[RPBE//rev-vdW-DF2] adsorbed HCl on Mo(321) with preadsorbed Cl at 7.2 atoms/nm², in-plane cell area 1.11 nm² (remark: the same calculation in rev-vdW-DF2 missed its lab check on clean surfaces; an adsorbed state may be short-lived; it binds differently on the clean surface): ΔE_ads relative to the clean surface (positive = weaker adsorption) = 0.09 eV
[r2SCAN+rVV10//rev-vdW-DF2] Rh(EtCp)(CO)2 adsorbed on Rh(111) precovered with 10.2 O per nm², in-plane cell area 1.57 nm² (remark: the same calculation in rev-vdW-DF2 missed its lab check on clean surfaces; it may split as it lands; the slab's lower magnetic state isn't used): ΔE_ads relative to the clean surface (positive = weaker adsorption) = 0.73 eV
[optB88-vdW//rev-vdW-DF2] CH₃CHOH adsorbate on Ru(0001) predosed with 0.6 p-cymene per square nanometre, 1.59 nm² cell, cymene: p-cymene (remark: the same calculation in rev-vdW-DF2 missed its lab check on clean surfaces; the clean surface's cell may differ in width): ΔE_ads relative to the clean surface (positive = weaker adsorption) = 0.03 eV